Calculated properties

Q: What does DFT (r2SCAN) give for an O atom (bonded to 2 In and 1 Zn; 3.28 Å from the defect) at an O vacancy holding one H (charge -1; as H on metal; the missing O was bonded to 1 In, 1 Ga and 2 Zn; nearest metals Ga at 1.7 Å, Zn at 1.9 Å, In at 2.4 Å, Zn at 2.5 Å and Ga at 3.5 Å) in amorphous InGaZnO4 (cooled at 3 K/ps) (remark: not checked against measurements; a learned potential made the glass; it may ionize in a larger cell; metals trap two of the electrons, and in HSE06 such forms are almost never as stable as charge +1; without the cell's charged background, about 0.2 eV higher per unit of positive charge; with the core hole its sign may differ)?
A: The initial-state O 1s binding energy relative to the average for oxygen in the defect-free film is -0.48 eV and the O 1s binding energy shift in the initial-state approximation, relative to the same atom without the defect is -0.04 eV.